Simulation summary

Task: estimate the rev-vdW-DF2 result for Al1 Ga4 In1 N1 P5 in #8 (remark: doubtful: it includes the strain energy of another functional's geometry).
Answer: formation energy -0.37 eV per atom

Q: What does HSE06+D3(BJ) give for TiZr4S3Se7 in P3m1?
A: The formation energy is -1.58 eV per atom.

Q: What does vdW-DF2 give for Sr1 Zn5 in #191?
A: The formation energy is -0.25 eV per atom.

Q: What does GGA-PBEsol give for Al1 N4 Sc2 Y1 in #166?
A: The formation energy is -1.71 eV per atom.

Q: What does HSE give for Bi2 O5 Sn1 in #36?
A: The formation energy is -1.24 eV per atom.

Q: What does r²SCAN+D3(BJ)-ATM give for AgAlTe2 in R-3m?
A: The formation energy is -0.23 eV per atom.

Q: What does GGA-PBEsol give for Au1 Bi1 Rb2 in #63?
A: The formation energy is -0.38 eV per atom.

Task: estimate the HSE result for TiIrRuSn in I-4m2.
Answer: formation energy -0.76 eV per atom

Task: estimate the MS1 result for Sc1 Si4 Ti1 Zr4 in #83.
Answer: formation energy -0.78 eV per atom

Q: What does SevenNet-l3i5+D3(BJ) (machine-learned potential) give for Bi1 Lu1 O6 Sr2 in #225?
A: The formation energy is -2.50 eV per atom.

Q: What does HSE give for Br6 K1 V1 in #12?
A: The formation energy is -1.02 eV per atom.

Task: estimate the revTPSS result for C1 Hf1 N1 Ti1 in #187 (remark: doubtful: it includes the strain energy of another functional's geometry).
Answer: formation energy -1.27 eV per atom